First-principles data

At the r2SCAN+U level, Cr2O5V (space group P2_1/c) shows a maximum magnetic moment on an individual atom of 2.36 μ_B, a net magnetization of 0.00 T and an energy gain of the FM state over the most stable alternative spin configuration of -38 meV per magnetic atom.

At the r2SCAN level, La2O4Si (space group P-1) shows a calculated band gap of 1.16 eV.

According to r2SCAN+U, Fe8O18Ti3 (space group C2/m) has an elastic shear modulus of 55 GPa and a Young's modulus E of 146 GPa.

According to PBEsol+DMFT at 600 K with a fixed double counting, TiNb5C4 (space group C2/m) has a relative DMFT spectral weight of the magnetic ions at the poorer gap edge (taken as 0 for no gap or a gap set by a wide band) of 0.00 %.

According to r2SCAN, AgCu (space group Pm-3m) has an enthalpy of formation of 0.14 eV/atom.

According to r2SCAN, Hf3N5Ti (space group Cmcm) has a maximum magnetic moment on an individual atom of 0.24 μ_B, a net magnetization of 0.00 T, an abs(P(E_F)) of 0.00 % and an energy gain of the FM state over the most stable alternative spin configuration of -10 meV per magnetic atom.

At the HSE06 level, Mn2Na4O10RhSc3 (space group P3m1) shows a maximum magnetic moment on an individual atom of 3.94 μ_B, a net magnetization of 0.00 T and an energy gain of the FM state over the most stable alternative spin configuration of -224 meV per magnetic atom.

At the r2SCAN level, LaYO3 (space group Cm) shows a ρ_calc of 5.96 g/cm3, an energy relative to the most stable decomposition products of 30 meV per atom and an E_coh of 7.06 eV/atom.